Compound	Space group	Method	Net magnetic moment [μB per atom]
Sr6Bi3O2	I4/mmm	r2SCAN+rVV10	0.0